r2SCAN+U predicts that NiNpSn2O8 (Cmmm) has a sizes of spin moments (with spin-orbit coupling, Ni) of 1.72 μB and a sizes of spin moments (with spin-orbit coupling, Np) of 0.95 μB.